wurtzite zinc sulfide (P6₃mc), started as wurtzite by PET-OMAD-S (machine-learned potential) → energy per atom referenced to form 1 in space group P63mc 1.95 meV per atom